Computed values

| compound | space group | system | functional | remark | density of states within about 0.4 eV of the Fermi level [states/eV per atom] | spin polarisation near the Fermi level [%] | net spin moment of the cell [μB] | largest spin moment on one atom [μB] |
|---|---|---|---|---|---|---|---|---|
| cubic UAgCu4 | F-43m | hafnium atom occupying a uranium lattice site, 1 in every 4 substituted | r²SCAN | not the ground state; doubtful: the cells may be in different spin or electronic states, so their differences needn't come from the stated change | 0.672 | 34.90 | 7.027 | 2.092 |